Simulation summary

We ran HSE06 on Ba$_{2}$GeO$_{6}$Zr (space group Fm-3m) and found that its theoretical band gap is 5.60 eV.
We ran r²SCAN on intermetallic CaY$_{12}$Co$_{6}$ (space group Im-3) and found that its theoretical band gap is 0.00 eV.
We ran HSE06 on Cu2RuCl6 (space group R-3) and found that its theoretical band gap is 0.70 eV.
We ran HSE06 on Cl$_{5}$Rb$_{2}$STa (space group I4mm) and found that its theoretical band gap is 3.29 eV.